With r2SCAN meta-GGA, we obtain for cristobalite-type PON (I212121, no. 24) an rms vibrational amplitude of P in the a direction at 298 K of 0.064 angstrom, an rms vibrational amplitude of P in the b direction at 298 K of 0.064 angstrom, a u_rms,∥c(P, 298 K) of 0.062 angstrom, an rms vibrational amplitude of O in the a direction at 298 K of 0.084 angstrom, an rms vibrational amplitude of O in the b direction at 298 K of 0.075 angstrom and a u_rms,∥c(O, 298 K) of 0.085 angstrom.
Calculations on InP3O9 (Cc, no. 9) with r2SCAN meta-GGA yield an rms vibrational amplitude of In in the a direction at 298 K of 0.076 angstrom, an rms vibrational amplitude of In in the b direction at 298 K of 0.079 angstrom, a u_rms,∥c(In, 298 K) of 0.078 angstrom, an rms vibrational amplitude of P in the a direction at 298 K of 0.078 angstrom, an rms vibrational amplitude of P in the b direction at 298 K of 0.078 angstrom and a u_rms,∥c(P, 298 K) of 0.080 angstrom.